First-principles data

a-InGaZnO4 at a low density of 4.75 g/cm³, O atom (bonded to 2 In and 2 Zn; 2.51 Å from the defect) at an O vacancy holding two H (charge +2; as one H on metal and a hydroxyl; the missing O was bonded to 1 In and 3 Zn; nearest metals Zn at 1.9 Å, In at 1.9 Å, Zn at 2.0 Å, Zn at 3.1 Å and Zn at 3.2 Å)
functional: HSE06 on r2SCAN geometries
remark: such values missed their lab check; a learned potential made the glass
¹⁷O C_Q: -2.16 MHz

amorphous In-Zn oxide (In:Zn = 1:3), O atom (bonded to 1 In and 3 Zn; to 1 In and 4 Zn without the defect; 3.70 Å from the defect) at an O vacancy (charge +2; the missing O was bonded to 2 In and 2 Zn; nearest metals In at 2.2 Å, Zn at 2.5 Å, Zn at 2.5 Å, In at 2.7 Å and In at 3.2 Å)
functional: HSE06 on r2SCAN geometries
remark: such values missed their lab check; a learned potential made the glass
¹⁷O C_Q: -1.82 MHz

amorphous mixed oxide of indium, gallium and zinc in the atomic proportions 3:1:1, O atom (bonded to 3 In; 2.66 Å from the defect) at an O vacancy holding one H (charge -1; as H on metal; the missing O was bonded to 3 In; nearest metals In at 1.8 Å, In at 2.0 Å, In at 2.5 Å, Zn at 2.6 Å and In at 3.6 Å)
functional: LAK on r2SCAN geometries
remark: such values missed their lab check; a learned potential made the glass; metals trap two of the electrons, and in HSE06 such forms are almost never as stable as charge +1
¹⁷O C_Q: 4.71 MHz

amorphous mixed oxide of indium, gallium and zinc in the atomic proportions 1:1:4, O atom (bonded to 1 Ga and 2 Zn; to 1 Ga and 3 Zn without the defect; 3.29 Å from the defect) at interstitial H (charge -1; as H on metal; nearest metals In at 1.8 Å, Ga at 2.4 Å, Zn at 2.6 Å, Zn at 2.7 Å and Ga at 3.3 Å)
functional: DFT-r2SCAN
remark: such values missed their lab check; a learned potential made the glass; usually not the lowest form at this charge
¹⁷O C_Q: 2.88 MHz
EFG asymmetry parameter η: 0.20

amorphous mixed oxide of indium, gallium and zinc in the atomic proportions 3:1:2, O atom (bonded to 3 In and 1 Zn; 3.10 Å from the defect) at an O vacancy holding one H (charge +1; as H on metal; the missing O was bonded to 2 In, 1 Ga and 1 Zn; nearest metals In at 2.0 Å, In at 2.2 Å, Ga at 2.3 Å, Zn at 2.9 Å and Ga at 3.3 Å)
functional: DFT-r2SCAN
remark: such values missed their lab check; a learned potential made the glass
¹⁷O C_Q: 2.56 MHz
EFG asymmetry parameter η: 0.47

amorphous mixed oxide of indium, gallium and zinc in the atomic proportions 1:4:1, O atom (bonded to 2 Ga and 1 Zn; 3.23 Å from the defect) at an O vacancy holding one H (charge +1; as H on metal; the missing O was bonded to 1 In and 2 Ga; nearest metals Ga at 1.7 Å, Ga at 1.9 Å, In at 2.2 Å, Ga at 3.4 Å and In at 3.4 Å)
functional: HSE06 on r2SCAN geometries
remark: such values missed their lab check; a learned potential made the glass
¹⁷O C_Q: 5.54 MHz

amorphous mixed oxide of indium, gallium and zinc in the atomic proportions 4:1:1, O atom (bonded to 3 In; 3.35 Å from the defect) at an O vacancy (charge 0; the missing O was bonded to 3 In and 1 Zn; nearest metals In at 1.7 Å, In at 2.1 Å, Zn at 2.3 Å, In at 2.4 Å and Zn at 3.3 Å)
functional: HSE06 on r2SCAN geometries
remark: such values missed their lab check; a learned potential made the glass; it may ionize in a larger cell
¹⁷O C_Q: 6.21 MHz

amorphous In-Ga oxide (In:Ga = 1:1), O atom (bonded to 1 In and 2 Ga; 3.47 Å from the defect) at interstitial H (charge +1; as a hydroxyl; nearest metals In at 2.7 Å, Ga at 2.7 Å, In at 2.7 Å, Ga at 2.8 Å and In at 2.9 Å)
functional: HSE06 on r2SCAN geometries
remark: such values missed their lab check; a learned potential made the glass; includes a lasting rearrangement of the glass
¹⁷O C_Q: 5.67 MHz

amorphous indium zinc oxide with an atomic In:Zn ratio of 5:1, O atom (bonded to 3 In; to 4 In without the defect; 3.75 Å from the defect) at an O vacancy (charge +2; the missing O was bonded to 3 In and 1 Zn; nearest metals Zn at 2.5 Å, In at 2.6 Å, In at 2.7 Å, In at 2.7 Å and In at 3.0 Å)
functional: DFT-r2SCAN
remark: such values missed their lab check; a learned potential made the glass
¹⁷O C_Q: 4.33 MHz
EFG asymmetry parameter η: 0.28

amorphous mixed oxide of indium, gallium and zinc in the atomic proportions 2:2:1, O atom (bonded to 1 In, 1 Ga and 1 Zn at 1.85 to 2.05 Å), defect-free quenched configuration #6
functional: LAK on r2SCAN geometries
remark: such values missed their lab check; a learned potential made the glass
¹⁷O C_Q: 4.90 MHz

amorphous mixed oxide of indium, gallium and zinc in the atomic proportions 2:1:3, O atom (bonded to 2 In, 1 Ga and 1 Zn; 2.94 Å from the defect) at an O vacancy holding one H (charge -1; as H on metal; the missing O was bonded to 1 In, 1 Ga and 2 Zn; nearest metals In at 1.9 Å, Ga at 1.9 Å, Zn at 2.4 Å, Zn at 2.4 Å and Zn at 3.4 Å)
functional: LAK on r2SCAN geometries
remark: such values missed their lab check; a learned potential made the glass; it may ionize in a larger cell; metals trap two of the electrons, and in HSE06 such forms are almost never as stable as charge +1
¹⁷O C_Q: 2.40 MHz

amorphous indium gallium oxide with an atomic In:Ga ratio of 1:5, O atom (bonded to 1 In and 3 Ga; 3.00 Å from the defect) at an O vacancy (charge 0; the missing O was bonded to 3 Ga; nearest metals Ga at 1.5 Å, Ga at 1.6 Å, Ga at 2.2 Å, Ga at 3.5 Å and Ga at 3.9 Å)
functional: DFT-r2SCAN
remark: such values missed their lab check; a learned potential made the glass
¹⁷O C_Q: -2.97 MHz
EFG asymmetry parameter η: 0.84

amorphous In-Ga oxide (In:Ga = 2:1), O atom (bonded to 2 In and 1 Ga; 3.47 Å from the defect) at an O vacancy (charge 0; the missing O was bonded to 2 In and 1 Ga; nearest metals In at 1.5 Å, In at 1.8 Å, Ga at 1.9 Å, Ga at 3.5 Å and In at 3.6 Å)
functional: LAK on r2SCAN geometries
remark: such values missed their lab check; a learned potential made the glass
¹⁷O C_Q: 5.40 MHz

amorphous In2O3, O atom (bonded to 4 In; 2.73 Å from the defect) at an O vacancy holding two H (charge 0; as two H on metals; the missing O was bonded to 4 In; nearest metals In at 2.0 Å, In at 2.1 Å, In at 2.9 Å, In at 3.2 Å and In at 3.6 Å)
functional: DFT-r2SCAN
remark: such values missed their lab check; a learned potential made the glass; the structure isn't a minimum in HSE06
¹⁷O C_Q: -2.13 MHz
EFG asymmetry parameter η: 0.71

amorphous mixed oxide of indium, gallium and zinc in the atomic proportions 2:1:1, O atom (bonded to 3 In and 1 Ga at 1.84 to 2.61 Å), defect-free quenched configuration #3
functional: HSE06 on r2SCAN geometries
remark: such values missed their lab check; a learned potential made the glass
¹⁷O C_Q: 5.07 MHz

amorphous mixed oxide of indium, gallium and zinc in the atomic proportions 2:1:2, O atom (bonded to 3 In and 1 Ga; 2.82 Å from the defect) at interstitial H (charge -1; as H on metal; nearest metals Zn at 1.8 Å, In at 1.8 Å, Zn at 3.0 Å, Ga at 3.0 Å and In at 3.0 Å)
functional: HSE06 on r2SCAN geometries
remark: such values missed their lab check; a learned potential made the glass; usually not the lowest form at this charge; includes a lasting rearrangement of the glass
¹⁷O C_Q: -2.75 MHz

amorphous mixed oxide of indium, gallium and zinc in the atomic proportions 1:1:2, O atom (bonded to 1 In, 2 Ga and 1 Zn; to 2 Ga and 1 Zn without the defect; 2.88 Å from the defect) at interstitial H (charge -1; as H on metal; nearest metals Ga at 1.6 Å, Zn at 2.1 Å, Zn at 3.0 Å, In at 3.2 Å and Zn at 3.3 Å)
functional: DFT-r2SCAN
remark: such values missed their lab check; a learned potential made the glass; usually not the lowest form at this charge; includes a lasting rearrangement of the glass
¹⁷O C_Q: 3.26 MHz
EFG asymmetry parameter η: 0.57

amorphous In-Ga-Zn oxide (In:Ga:Zn = 1:3:2), O atom (bonded to 2 In and 2 Ga; to 1 In and 2 Ga without the defect; 3.92 Å from the defect) at an O vacancy holding one H (charge +1; as H on metal; the missing O was bonded to 3 Ga; nearest metals Ga at 1.7 Å, Ga at 2.0 Å, Ga at 2.2 Å, Ga at 3.5 Å and Ga at 3.5 Å)
functional: DFT-r2SCAN
remark: such values missed their lab check; a learned potential made the glass
¹⁷O C_Q: 2.15 MHz
EFG asymmetry parameter η: 0.64

amorphous Ga-Zn oxide (Ga:Zn = 2:1), O atom (bonded to 3 Ga and 1 Zn; to 2 Ga and 1 Zn without the defect; 2.46 Å from the defect) at an O vacancy holding one H (charge -1; as H on metal; the missing O was bonded to 2 Ga and 1 Zn; nearest metals Ga at 1.4 Å, Zn at 1.5 Å, Ga at 2.1 Å, Zn at 3.1 Å and Ga at 3.3 Å)
functional: LAK on r2SCAN geometries
remark: such values missed their lab check; a learned potential made the glass; metals trap two of the electrons, and in HSE06 such forms are almost never as stable as charge +1
¹⁷O C_Q: 2.41 MHz

amorphous mixed oxide of indium, gallium and zinc in the atomic proportions 1:2:1, O atom (bonded to 1 In, 1 Ga and 2 Zn; 3.42 Å from the defect) at an O vacancy holding one H (charge -1; as H on metal; the missing O was bonded to 1 In, 2 Ga and 1 Zn; nearest metals Ga at 1.8 Å, In at 2.0 Å, In at 2.2 Å, Zn at 2.5 Å and In at 3.2 Å)
functional: DFT-r2SCAN
remark: such values missed their lab check; a learned potential made the glass; the structure isn't a minimum in HSE06; metals trap two of the electrons, and in HSE06 such forms are almost never as stable as charge +1
¹⁷O C_Q: 1.32 MHz
EFG asymmetry parameter η: 0.61

amorphous mixed oxide of indium, gallium and zinc in the atomic proportions 10:1:1, O atom (bonded to 3 In and 1 Ga at 1.87 to 2.25 Å), defect-free quenched configuration #1
functional: DFT-r2SCAN
remark: such values missed their lab check; a learned potential made the glass
¹⁷O C_Q: 1.74 MHz
EFG asymmetry parameter η: 0.64

amorphous indium zinc oxide with an atomic In:Zn ratio of 1:5, O atom (neighbours Zn at 1.96 Å (which has 4 O), Zn at 1.97 Å (4 O), Zn at 2.08 Å (4 O), Zn at 2.18 Å (3 O); 2.72 Å from the defect) at an O vacancy (charge 0; the missing O was bonded to 4 Zn; nearest metals Zn at 1.4 Å, Zn at 1.7 Å, Zn at 2.1 Å, Zn at 2.5 Å and Zn at 3.6 Å)
functional: LAK on r2SCAN geometries
remark: such values missed their lab check; a learned potential made the glass
¹⁷O C_Q: -1.69 MHz
EFG asymmetry parameter η: 0.82

amorphous In-Ga oxide (In:Ga = 3:1), O atom (bonded to 2 In and 1 Ga; 3.09 Å from the defect) at an O vacancy holding one H (charge -1; as H on metal; the missing O was bonded to 3 In and 1 Ga; nearest metals Ga at 1.6 Å, In at 2.3 Å, In at 2.6 Å, In at 3.0 Å and In at 3.6 Å)
functional: HSE06 on r2SCAN geometries
remark: such values missed their lab check; a learned potential made the glass; it may ionize in a larger cell; metals trap two of the electrons, and in HSE06 such forms are almost never as stable as charge +1
¹⁷O C_Q: 5.27 MHz

amorphous mixed oxide of indium, gallium and zinc in the atomic proportions 4:2:3, O atom (bonded to 2 In and 1 Ga at 1.87 to 2.07 Å), defect-free quenched configuration #6
functional: DFT-r2SCAN
remark: such values missed their lab check; a learned potential made the glass
¹⁷O C_Q: 5.93 MHz
EFG asymmetry parameter η: 0.29